Simulation summary

Calculations on the Ge–O complex (Ge(Zr)–Oᵢ) in monoclinic zirconium(IV) oxide (+2 charge state, on the oxygen site with 3 zirconium neighbors between 2.05 and 2.16 Å) with r²SCAN yield a Bader charge of one Zr atom 2.2 Å from the defect center of 2.68 e, a Bader charge of one O atom 2.8 Å from the defect center of -1.35 e, a q_Bader(O) for one atom 3.0 Å from the defect center (lower of 2 distinct values at this distance) of -1.28 e, a q_Bader(O) for one atom 3.0 Å from the defect center (higher of 2 distinct values at this distance) of -0.73 e, a Bader charge of one O atom 3.1 Å from the defect center of -1.28 e and a Bader charge of one O atom 3.2 Å from the defect center of -1.34 e.